| Formula | Space group | Functional | Result |
|---|---|---|---|
| Nb2Si | P-62m | r²SCAN | worst-axis resistivity scaling figure of merit ρ_0 × λ 21.5 ×10⁻¹⁶ Ω m² |
| Y6CoSe5 | C2/m | r²SCAN | worst-axis resistivity scaling figure of merit ρ_0 × λ 74.3 ×10⁻¹⁶ Ω m²; current spin polarisation P -100 % |
| LaCu2Sn2 | I4/mmm | r²SCAN | worst-axis resistivity scaling figure of merit ρ_0 × λ 18.8 ×10⁻¹⁶ Ω m² |
| Sc4MgCu | P4/mmm | r²SCAN | worst-axis resistivity scaling figure of merit ρ_0 × λ 27.1 ×10⁻¹⁶ Ω m²; current spin polarisation P -34 % |
| SrLa2Rh9 | R-3m | r²SCAN | worst-axis resistivity scaling figure of merit ρ_0 × λ 16.4 ×10⁻¹⁶ Ω m² |
| AuSnF | C2 | r²SCAN | worst-axis resistivity scaling figure of merit ρ_0 × λ 38.3 ×10⁻¹⁶ Ω m² |
| Ba2YbCu3O7 | Pmmm | r²SCAN | worst-axis resistivity scaling figure of merit ρ_0 × λ 785 ×10⁻¹⁶ Ω m² |
| LaYCu2Bi4 | P4mm | r2SCAN+rVV10 | worst-axis resistivity scaling figure of merit ρ_0 × λ 54.7 ×10⁻¹⁶ Ω m² |
| Na2NiInO4 | P2/m | r2SCAN+U | worst-axis resistivity scaling figure of merit ρ_0 × λ 342 ×10⁻¹⁶ Ω m²; current spin polarisation P 100 % |
| LaCe2Rh2Pd2Si4 | Immm | r²SCAN | worst-axis resistivity scaling figure of merit ρ_0 × λ 32.4 ×10⁻¹⁶ Ω m² |
| MgNi4P3 | P4/mmm | r²SCAN | worst-axis resistivity scaling figure of merit ρ_0 × λ 14.8 ×10⁻¹⁶ Ω m² |
| Hf3Mn | Immm | r²SCAN | worst-axis resistivity scaling figure of merit ρ_0 × λ 18.7 ×10⁻¹⁶ Ω m² |
| YScIn | P63/mmc | r²SCAN | worst-axis resistivity scaling figure of merit ρ_0 × λ 22.0 ×10⁻¹⁶ Ω m²; current spin polarisation P 42 % |
| SrScPt2 | R-3m | r²SCAN | worst-axis resistivity scaling figure of merit ρ_0 × λ 22.0 ×10⁻¹⁶ Ω m² |
| IrPtZn6 | Fmmm | r²SCAN | worst-axis resistivity scaling figure of merit ρ_0 × λ 15.5 ×10⁻¹⁶ Ω m² |
| Ti5ZnGa4 | P4/mmm | r²SCAN | worst-axis resistivity scaling figure of merit ρ_0 × λ 36.0 ×10⁻¹⁶ Ω m² |
| Ba2Fe4AsP3 | Amm2 | r²SCAN | worst-axis resistivity scaling figure of merit ρ_0 × λ 127 ×10⁻¹⁶ Ω m² |
| La2CoSi2 | C2/m | r²SCAN | worst-axis resistivity scaling figure of merit ρ_0 × λ 46.7 ×10⁻¹⁶ Ω m² |
| Tl2RhF8 | C2/m | r²SCAN | worst-axis resistivity scaling figure of merit ρ_0 × λ 59.0 ×10⁻¹⁶ Ω m² |
| Ca2MgAu3 | P-3m1 | r²SCAN | worst-axis resistivity scaling figure of merit ρ_0 × λ 15.8 ×10⁻¹⁶ Ω m² |
| Mn3Fe | Amm2 | r²SCAN | worst-axis resistivity scaling figure of merit ρ_0 × λ 18.5 ×10⁻¹⁶ Ω m² |
| La2Pd4Zn3Ga | P-4m2 | r²SCAN | worst-axis resistivity scaling figure of merit ρ_0 × λ 29.2 ×10⁻¹⁶ Ω m² |
| SrNi4As3 | P4/mmm | r²SCAN | worst-axis resistivity scaling figure of merit ρ_0 × λ 57.1 ×10⁻¹⁶ Ω m² |
| Sm3Mn4Sn4 | Immm | r²SCAN | worst-axis resistivity scaling figure of merit ρ_0 × λ 43.0 ×10⁻¹⁶ Ω m² |
| SmPtGa | Pnma | r²SCAN | worst-axis resistivity scaling figure of merit ρ_0 × λ 24.0 ×10⁻¹⁶ Ω m² |
| YScHf2P4 | P2/m | r²SCAN | worst-axis resistivity scaling figure of merit ρ_0 × λ 15.4 ×10⁻¹⁶ Ω m² |
| Ti3MoZn2 | Cmmm | r²SCAN | worst-axis resistivity scaling figure of merit ρ_0 × λ 21.0 ×10⁻¹⁶ Ω m² |
| La2YScO | P4/mmm | r2SCAN+rVV10 | worst-axis resistivity scaling figure of merit ρ_0 × λ 16.4 ×10⁻¹⁶ Ω m² |
| MgMn3Fe3P4 | P-6m2 | r²SCAN | worst-axis resistivity scaling figure of merit ρ_0 × λ 42.9 ×10⁻¹⁶ Ω m²; current spin polarisation P 96 % |
| La2Ga2Sn | Cmcm | r²SCAN | worst-axis resistivity scaling figure of merit ρ_0 × λ 264 ×10⁻¹⁶ Ω m² |
| Pt6InGa | P4/mmm | r²SCAN | worst-axis resistivity scaling figure of merit ρ_0 × λ 11.5 ×10⁻¹⁶ Ω m² |
| SrCoAl4 | Pmma | r²SCAN | worst-axis resistivity scaling figure of merit ρ_0 × λ 26.9 ×10⁻¹⁶ Ω m² |